At the DFT (r2SCAN) level, Ca2Au4Zn3Al [P-4m2] shows a PDOS(EF) of calcium 3d orbitals per eV per atom of Ca of 0.51, a PDOS(EF) of gold 5d orbitals per eV per atom of Au of 0.074, a PDOS(EF) of zinc 3d orbitals per eV per atom of Zn of 0.007 and a PDOS(EF) of aluminum 3p orbitals per eV per atom of Al of 0.79.
According to DFT (r2SCAN), PdAuO2 [P63/mmc, #194] has a PDOS(EF) of palladium 4d orbitals per eV per atom of Pd of 0.56, a PDOS(EF) of gold 5d orbitals per eV per atom of Au of 0.11 and a PDOS(EF) of oxygen 2p orbitals per eV per atom of O of 0.27.
At the DFT (r2SCAN) level, BaPt6B4 [P-3m1] shows a PDOS(EF) of barium 5d orbitals per eV per atom of Ba of 0.059, a PDOS(EF) of platinum 5d orbitals per eV per atom of Pt of 0.27 and a PDOS(EF) of boron 2p orbitals per eV per atom of B of 0.27.
At the DFT (r2SCAN) level, Sc2Co3Ni [P63/mmc, #194] shows a PDOS(EF) of scandium 3d orbitals per eV per atom of Sc of 0.37, a PDOS(EF) of cobalt 3d orbitals per eV per atom of Co of 0.50 and a PDOS(EF) of nickel 3d orbitals per eV per atom of Ni of 0.50.
According to DFT (r2SCAN), Bi3O2(PO4)2 [P-1, #2] has a PDOS(EF) of bismuth 6s orbitals per eV per atom of Bi of 0.16, a PDOS(EF) of bismuth 6p orbitals per eV per atom of Bi of 0.057, a PDOS(EF) of phosphorus 3p orbitals per eV per atom of P of 0.008 and a PDOS(EF) of oxygen 2p orbitals per eV per atom of O of 0.31.
According to DFT (r2SCAN), YSc2B6 [P6/mmm, #191] has a PDOS(EF) of yttrium 4d orbitals per eV per atom of Y of 0.55, a PDOS(EF) of scandium 3d orbitals per eV per atom of Sc of 0.61 and a PDOS(EF) of boron 2p orbitals per eV per atom of B of 0.13.
At the DFT (r2SCAN) level, Y2RhIr3Si4 [P-4m2, #115] shows a PDOS(EF) of yttrium 4d orbitals per eV per atom of Y of 0.68, a PDOS(EF) of rhodium 4d orbitals per eV per atom of Rh of 0.28, a PDOS(EF) of iridium 5d orbitals per eV per atom of Ir of 0.39 and a PDOS(EF) of silicon 3p orbitals per eV per atom of Si of 0.32.
According to r²SCAN+rVV10, CrTa4Se4 [Pbam, #55] has a PDOS(EF) of chromium 3d orbitals per eV per atom of Cr of 0.18, a PDOS(EF) of tantalum 5d orbitals per eV per atom of Ta of 0.26 and a PDOS(EF) of selenium 4p orbitals per eV per atom of Se of 0.055.
At the r²SCAN+rVV10 level, Ac4ThP5 [I4/m, #87] shows a PDOS(EF) of actinium 6d orbitals per eV per atom of Ac of 0.33, a PDOS(EF) of actinium 5f orbitals per eV per atom of Ac of 0.041, a PDOS(EF) of thorium 6d orbitals per eV per atom of Th of 0.31, a PDOS(EF) of thorium 5f orbitals per eV per atom of Th of 0.12 and a PDOS(EF) of phosphorus 3p orbitals per eV per atom of P of 0.053.
At the DFT (r2SCAN) level, Y4In2O [P21/m, #11] shows a PDOS(EF) of yttrium 4d orbitals per eV per atom of Y of 0.37, a PDOS(EF) of indium 5s orbitals per eV per atom of In of 0.010, a PDOS(EF) of indium 5p orbitals per eV per atom of In of 0.30 and a PDOS(EF) of oxygen 2p orbitals per eV per atom of O of 0.027.
At the DFT (r2SCAN) level, IrGe [Pnma, #62] shows a PDOS(EF) of iridium 5d orbitals per eV per atom of Ir of 0.61, a PDOS(EF) of germanium 4s orbitals per eV per atom of Ge of 0.055 and a PDOS(EF) of germanium 4p orbitals per eV per atom of Ge of 0.30.
At the DFT (r2SCAN) level, MnInZrS3 [Cmcm] shows a PDOS(EF) of manganese 3d orbitals per eV per atom of Mn of 0.36, a PDOS(EF) of indium 5s orbitals per eV per atom of In of 0.023, a PDOS(EF) of indium 5p orbitals per eV per atom of In of 0.13, a PDOS(EF) of zirconium 4d orbitals per eV per atom of Zr of 0.82 and a PDOS(EF) of sulfur 3p orbitals per eV per atom of S of 0.056.
According to DFT (r2SCAN), MnIr5 [Amm2, #38] has a PDOS(EF) of manganese 3d orbitals per eV per atom of Mn of 0.58 and a PDOS(EF) of iridium 5d orbitals per eV per atom of Ir of 0.96.
According to DFT (r2SCAN), Sc2PuS4 [Cmcm, #63] has a PDOS(EF) of scandium 3d orbitals per eV per atom of Sc of 0.21, a PDOS(EF) of plutonium 6d orbitals per eV per atom of Pu of 0.12, a PDOS(EF) of plutonium 5f orbitals per eV per atom of Pu of 2.30 and a PDOS(EF) of sulfur 3p orbitals per eV per atom of S of 0.024.
At the DFT (r2SCAN) level, Hf2Pd9Bi [P4/mmm, #123] shows a PDOS(EF) of hafnium 5d orbitals per eV per atom of Hf of 0.24, a PDOS(EF) of palladium 4d orbitals per eV per atom of Pd of 0.15, a PDOS(EF) of bismuth 6s orbitals per eV per atom of Bi of 0.018 and a PDOS(EF) of bismuth 6p orbitals per eV per atom of Bi of 1.01.
At the DFT (r2SCAN) level, Ca7Sb3O2 [I4/mmm, #139] shows a PDOS(EF) of calcium 3d orbitals per eV per atom of Ca of 0.43, a PDOS(EF) of antimony 5s orbitals per eV per atom of Sb of 0.003, a PDOS(EF) of antimony 5p orbitals per eV per atom of Sb of 0.045 and a PDOS(EF) of oxygen 2p orbitals per eV per atom of O of 0.016.